First-principles data

| crystal | system | functional | remark | result |
|---|---|---|---|---|
| amorphous SiO2 with 4.1 OH per nm² | reaction [C2H3O2]* + Ru(chd)(CO)3 → [C2H3O2]Ru(chd)(CO)2* + CO (Ru(chd)(CO)3 = tricarbonyl(1,3-cyclohexadiene)ruthenium) at a full inhibitor layer of acetic acid (bound by AcOH + OH* → C2H3O2* + H2O; 3.4 per nm²), 1.45 nm² cell | rev-vdW-DF2//r2SCAN+rVV10 | not checked against measurements; from a constrained structure, not a true saddle; one patch of a glass that a learned potential made; the slab has a lower form | transition-state energy relative to the separated reactants 1.13 eV; activation barrier from the adsorbed state 1.76 eV |
| OH-terminated amorphous Al<sub>2</sub>O<sub>3</sub> (7.2 OH nm⁻²) | reaction triazole → C2H2N3* + H* (by N-H scission; triazole = 1,2,4-triazole), supercell area of 1.11 nm² | rev-vdW-DF2//r2SCAN+rVV10 | r2SCAN+rVV10 missed its lab check on barriers; one patch of a glass that a learned potential made; other bonds change too; the slab has a lower form | transition-state energy relative to the separated reactants -0.62 eV |
| bare W(110) | reaction H2 → H* + H*, 1.13 nm² cell | r2SCAN+rVV10 | this method missed its lab check on barriers | transition-state energy relative to the separated reactants -0.55 eV |
| Cu (111), bare | reaction RuO4 → RuO4* (between the inhibitors) at a full inhibitor layer of aniline (bound by aniline → C6H6N* + ½ H2; 5.4 per nm²), less one molecule per cell,, supercell area of 1.48 nm² | rev-vdW-DF2//r2SCAN+rVV10 | not checked against measurements; the top may be a constrained point on the way into the layer | transition-state energy relative to the separated reactants 0.56 eV |
| NH<sub>2</sub>/NH-terminated amorphous Si<sub>3</sub>N<sub>4</sub> (4.3 NH<sub>2</sub>/nm², 4.3 NH/nm²) | reaction Ru(tmm)(CO)3 → Ru(tmm)(CO)2* + CO (Ru(tmm)(CO)3 = tricarbonyl(trimethylenemethane)ruthenium) at a full inhibitor layer of butanoic acid (bound by nPrCOOH + NH2* → C4H7O2* + NH3; 4.3 per nm²), supercell area of 1.16 nm² | HSE06-D3(BJ)//r2SCAN+rVV10 | not checked against measurements; from a constrained structure, not a true saddle; its edge-sharing tetrahedra may be unusually reactive; one patch of a glass that a learned potential made; the slab has a lower form | transition-state energy relative to the separated reactants 3.11 eV; activation barrier from the adsorbed state 3.74 eV; E<sub>TS</sub>(inhibited) − E<sub>TS</sub>(uninhibited), each at its best site 2.27 eV |
| Ru (0001), bare | reaction Ru(chd)(CO)3 → Ru(chd)(CO)2* + CO* (Ru(chd)(CO)3 = tricarbonyl(1,3-cyclohexadiene)ruthenium) at a full inhibitor layer of acetic acid (bound by AcOH → C2H3O2* + ½ H2; 7.6 per nm²), less one molecule per cell,, supercell area of 1.57 nm² | r2SCAN+rVV10 | not checked against measurements; from a constrained structure, not a true saddle; the inhibitors move aside, over an unknown barrier | transition-state energy relative to the separated reactants 2.27 eV; activation barrier from the adsorbed state 2.80 eV; E<sub>TS</sub>(inhibited) − E<sub>TS</sub>(uninhibited), each at its best site 6.33 eV |
| OH-terminated amorphous HfO<sub>2</sub> (6.7 OH nm⁻²) | reaction [C5HF6O2]* + Hf(NMe2)4 → NMe2* + [C5HF6O2]Hf(NMe2)3* (Hf(NMe2)4 = tetrakis(dimethylamido)hafnium) at a full inhibitor layer of hexafluoroacetylacetone (enol) (bound by Hhfac + OH* → C5HO2F6* + H2O; 2.5 per nm²), supercell area of 1.19 nm² | r2SCAN+rVV10 | not checked against measurements; from a constrained structure, not a true saddle; one patch of a glass that a learned potential made | transition-state energy relative to the separated reactants 2.57 eV; activation barrier from the adsorbed state 3.25 eV |
| bare TiN(100) | reaction Ru(EtCp)2 → C14H17Ru* + H* (by C-H scission, on the surface's metal atoms; Ru(EtCp)2 = bis(ethylcyclopentadienyl)ruthenium) at a full inhibitor layer of dichlorodimethylsilane (bound by SiMe2Cl2 → SiC2H6Cl* + Cl*; 1.7 per nm²), less one molecule per cell,, 1.78 nm² cell | r2SCAN+rVV10 | not checked against measurements; from a constrained structure, not a true saddle; its electronic state is in doubt; other bonds change too | transition-state energy relative to the separated reactants -0.25 eV; activation barrier from the adsorbed state 1.14 eV; E<sub>TS</sub>(inhibited) − E<sub>TS</sub>(uninhibited), each at its best site -0.58 eV |